- an N vacancy in a stack of amorphous HfO2 between TiN(001) electrodes, 4.2 Å inside the electrode from interface 1, at a site bonded to 6 Ti, 8.6×10¹³ per cm²: LAK (remark: one site in one model; not checked against measurements) formation energy with the electron reservoir at the electrode Fermi level and N2 molecules as the atomic reservoir 2.79 eV